1. post-reaction complex of the gas-phase protolysis V(N(CH₃)₂)4 + HCOOH → V(N(CH₃)₂)3(HCOO) + HN(CH₃)₂, S = 1/2: ωB97X-D3(BJ) V–N separation for the bond that undergoes scission in the reaction 2.35 Å, Mayer bond order (MBO) of the V–N bond cleaved during the reaction 0.29, H–O separation for the bond that undergoes scission in the reaction 2.27 Å, Mayer bond order (MBO) of the H–O bond cleaved during the reaction 0.00, r_V–O (bond formed during the reaction) 2.22 Å, MBO(V–O) for the bond formed during the reaction 0.83